First-principles data

formula & symmetry & case & functional & remark & defect formation energy [eV] \\
\hline
GeSb$_2$SeTe$_3$ & - & neutral selenium vacancy (V$_{\mathrm{Se}}$) in a sheet, 28-atom simulation cell, with respect to the elemental phases & DFT-LDA & - & 1.77 \\
BiAsO$_4$ (bismuth(III) arsenate) & #14 & neutral oxygen vacancy (V$_{\mathrm{O}}$) (site 3 of 4), 24-atom simulation cell, with respect to the elemental phases & r²SCAN & doubtful & 1.82 \\
Ba$_2$SrO$_3$ & #164 & neutral interstitial copper atom (Cu$_{\mathrm{i}}$), 24-atom simulation cell, with respect to the elemental phases & GGA-PBE & - & 3.73 \\
Pb3S2Se & P-1 & neutral Se-on-Pb antisite (next to 5 S and 1 Se), 36-atom cell, from the pure elements & GGA-PBEsol & - & 2.50 \\
Ga$_2$AlPAs$_2$ & #156 & neutral interstitial copper atom (Cu$_{\mathrm{i}}$), 24-atom simulation cell, with respect to the elemental phases & PET-OMat-S (machine-learned potential) & - & 1.50 \\
rock-salt lead(II) telluride & - & neutral tellurium vacancy (V$_{\mathrm{Te}}$), 32-atom cell, Te-rich growth conditions & GGA-PBEsol & doubtful & 2.04 \\
InGa$_3$Se$_4$ & #156 & neutral indium vacancy (V$_{\mathrm{In}}$), 32-atom simulation cell, with respect to the elemental phases & MACE-MPA-0+D3(BJ) (machine-learned potential) & - & 2.85 \\
IrCu$_4$Al$_5$ & #83 & neutral aluminum vacancy (V$_{\mathrm{Al}}$) (8-fold site), 30-atom simulation cell, with respect to the elemental phases & PET-MAD-S 1.6 (machine-learned potential) & - & 0.64 \\
willemite-II silicon nitride & - & neutral nitrogen vacancy (V$_{\mathrm{N}}$), 28-atom cell, Si-rich growth conditions & r²SCAN & doubtful: it includes the strain energy of another functional's geometry & 3.87 \\
CaMg$_{14}$Mn & #38 & neutral interstitial carbon atom (C$_{\mathrm{i}}$), 32-atom simulation cell, with respect to the elemental phases & DFT-LDA & doubtful: it includes the strain energy of another functional's geometry & 0.33 \\
NbP (niobium phosphide) & #109 & neutral niobium vacancy (V$_{\mathrm{Nb}}$), P-rich chemical potentials, 36 atoms per supercell, biaxial ε$_∥$ = +1% in (001) & SevenNet-0 (machine-learned potential) & - & 0.31 \\
SiGe & P21 & neutral Ge vacancy (site 5 of 8), 32-atom cell, Ge-rich & r²SCAN & doubtful & 3.19 \\
NbMoSe$_4$ & #187 & neutral selenium vacancy (V$_{\mathrm{Se}}$) (next to 3 Mo), 24-atom simulation cell, with respect to the elemental phases & PET-OMAD-S (machine-learned potential) & doubtful: it includes the strain energy of another functional's geometry & 3.30 \\
BaO$_2$ (barium peroxide) & #62 & neutral oxygen vacancy (V$_{\mathrm{O}}$) (site 1 of 2), 24-atom cell, O-rich growth conditions & GGA-PBE & - & 0.66 \\
BN (boron nitride) & #187 & neutral boron vacancy (V$_{\mathrm{B}}$) (site 1 of 2), 48-atom cell, B-rich growth conditions & rSCAN & doubtful: it includes the strain energy of another functional's geometry & 10.35 \\
FeB-type titanium monosilicide & #62 & neutral silicon vacancy (V$_{\mathrm{Si}}$), 32-atom cell, Si-rich growth conditions & GGA-PBEsol & - & 3.03 \\
GaAl$_2$BN$_4$ & #42 & neutral antisite boron on the gallium sublattice (B$_{\mathrm{Ga}}$), 32-atom simulation cell, with respect to the elemental phases & PET-OMat-S (machine-learned potential) & - & -0.52 \\
γ-HAlO$_2$ & #36 & neutral oxygen vacancy (V$_{\mathrm{O}}$) (4-fold site), +0.8% biaxial (010) strain, 32-atom supercell, elemental reference states & PBE+D3 & doubtful: it includes the strain energy of another functional's geometry & 7.21 \\
ZrTi$_3$Si$_8$ & #38 & neutral titanium vacancy (V$_{\mathrm{Ti}}$) (site 2 of 2), 36-atom simulation cell, with respect to the elemental phases & r²SCAN & - & 3.21 \\
WMo3Te8 & Imm2 & neutral Te vacancy (site 3 of 4), 24-atom cell, from the pure elements & PET-OMAD-S (machine-learned potential) & doubtful: it includes the strain energy of another functional's geometry & 2.90 \\
Sb$_6$Se$_2$Te$_7$ & #12 & neutral antimony vacancy (V$_{\mathrm{Sb}}$) (site 2 of 2), 30-atom simulation cell, with respect to the elemental phases & r2SCAN+D4 & doubtful: it includes the strain energy of another functional's geometry & 1.46 \\
K$_3$CO$_3$F & #167 & neutral fluorine vacancy (V$_{\mathrm{F}}$), 32-atom simulation cell, with respect to the elemental phases & PBEsol+D3 & doubtful: it includes the strain energy of another functional's geometry & 6.80 \\
GeSi$_3$ & #156 & neutral antisite silicon on the germanium sublattice (Si$_{\mathrm{Ge}}$) (site 3 of 3), 48-atom cell, Si-rich growth conditions & DFT-LDA & doubtful: it includes the strain energy of another functional's geometry & 0.10 \\
Au$_3$Ag$_3$Sn$_2$ & #187 & neutral gold vacancy (V$_{\mathrm{Au}}$), 24-atom simulation cell, with respect to the elemental phases & GGA-PBE & doubtful: it includes the strain energy of another functional's geometry & -0.26 \\
Li3OCl & Pm-3m & neutral Cl vacancy, 40-atom cell, from the pure elements & r²SCAN & - & 4.83 \\
wurtzite aluminium phosphide & #186 & neutral aluminum vacancy (V$_{\mathrm{Al}}$), 36-atom cell, Al-rich growth conditions & AM05 & doubtful: it includes the strain energy of another functional's geometry & 4.93 \\
SnGe$_4$Si & #5 & neutral tin vacancy (V$_{\mathrm{Sn}}$), 24-atom simulation cell, with respect to the elemental phases & r²SCAN & doubtful: it includes the strain energy of another functional's geometry & 2.69 \\
PtPd$_3$Ge$_4$ & #6 & neutral interstitial hydrogen atom (H$_{\mathrm{i}}$), 32-atom simulation cell, with respect to the elemental phases & GGA-PBE & - & 1.04 \\
Mg$_3$NP & #62 & neutral antisite phosphorus on the nitrogen sublattice (P$_{\mathrm{N}}$), 40-atom simulation cell, with respect to the elemental phases & PET-OMat-S (machine-learned potential) & - & 2.61 \\
LiTi$_3$Se$_6$ & #164 & neutral selenium vacancy (V$_{\mathrm{Se}}$) (site 1 of 3), 30-atom simulation cell, with respect to the elemental phases & PBE+D3(BJ) & - & 2.99 \\
RuZnB$_4$ & #25 & neutral boron vacancy (V$_{\mathrm{B}}$) (site 2 of 2), 24-atom simulation cell, with respect to the elemental phases & PET-OMat-S (machine-learned potential) & - & 0.78 \\
In$_2$GaAlN$_4$ & #156 & neutral nitrogen vacancy (V$_{\mathrm{N}}$) (next to 3 Al and 1 Ga), 32-atom simulation cell, with respect to the elemental phases & PET-OMat-S (machine-learned potential) & - & 3.56 \\